With PBEsol, we obtain for SrSbAsO6 (No. 149) a cell volume per atom of 13 Å³ per atom.

Calculations on In2Ga2As3Sb (P3m1) (+0.5% biaxial strain in the (0001) plane) with rev-vdW-DF2 yield a cell volume per atom of 28 Å³ per atom.

Calculations on MoPt2Se4Te2 (C2/m) with HSE06 yield a net magnetization of 0.3 Bohr magnetons per atom.

Calculations on ScIn2AlN4 (No. 65) with PBEsol yield a Debye temperature from elastic constants of 624.4 K.

Calculations on LiAgB2Te4 (No. 82) with PBEsol yield a cell volume per atom of 23 Å³ per atom.

Calculations on Hf2SnPtSe8 (P3m1) with rVV10 yield a formation energy from the elements of -0.8 eV per atom.

With PET-OMat-S (machine-learned potential), we obtain for TaTi2SiC4 (No. 156) a GH of 65.55 GPa, a modulus of elasticity (Hill average) of 175.0 GPa, a C11 of 277.0 GPa, a C12 of 124.7 GPa, a C13 of 141.1 GPa and a C33 of 225.4 GPa.

Calculations on Si3C (No. 164) with HSE12s yield a calculated bandgap energy of 0.0 eV.